Calculated properties

[DFT (r2SCAN)] Sc6VBi2 (P-62m): mean atomic volume = 23.9 Å³/atom